Calculated properties

According to GGA-PBEsol, the (010) surface of Hg2SeTe [Pmc21] (7.7 Å film) has an electron affinity χ of 4.51 eV.